Simulation summary

compound & space group & case & method & remark & result \\
\hline
bare (100) face of TiN & - & surface Ti atom (bonded to 5 N, and to N of the adsorbate; 0.2 Å above the adsorbate-free surface's top heavy atom) beside the adsorbed product of the step Zr(NMe2)4 → Zr(NMe2)3* + NMe2*, coverage 0.86 × 10¹⁴ cm⁻² & r2SCAN on r2SCAN+rVV10 geometries & the program warned about the relaxation's electronic state; the product may have lower forms & Bader charge on Ti in the ground state 1.96 e; q_Bader(Ti) with the core hole (hole charge included) 1.59 e \\
hexagonal zirconium boride & P6/mmm, No. 191 & vacancy-assisted Ti migration, occupying the Zr lattice site, associated with a missing Zr atom & r2SCAN meta-GGA & - & Bader atomic charge of titanium in the transition-state configuration 1.35 e; local magnetic moment on Ti in the transition state 0 Bohr magnetons; V_rel (saddle point) -2.2 Å^3; shortest Ti-B interatomic distance at the saddle point 2.41 Å; shortest Ti-Zr interatomic distance at the saddle point 2.66 Å \\
hydroxylated anatase TiO2 (001) facet with 4.7 singly coordinated OH groups per nm² & - & surface Ti atom (bonded to 5 O, and to N of the adsorbate; 1.6 Å below the adsorbate-free surface's top heavy atom) beside intact adsorbed HNMe2, coverage 0.78 × 10¹⁴ cm⁻² & r2SCAN on r2SCAN+rVV10 geometries & the real surface's full reconstruction is left out; at best metastable, as a reacted form is lower & Bader charge on Ti in the ground state 2.31 e; q_Bader(Ti) with the core hole (hole charge included) 2.10 e \\
bare C54-phase TiSi2(001) & - & surface Ti atom (bonded to 8 Si, and to N of the adsorbate; 0.1 Å above the adsorbate-free surface's top heavy atom; one of 2 alike) beside intact adsorbed Ti(NMe2)4, coverage 0.64 × 10¹⁴ cm⁻² & r2SCAN on r2SCAN+rVV10 geometries & the thin slab distorts; the surface is metastable, as it has a lower form; partly dissociated, with a bond stretched by over 18% & Bader charge on Ti in the ground state 1.42 e; q_Bader(Ti) with the core hole (hole charge included) 1.01 e \\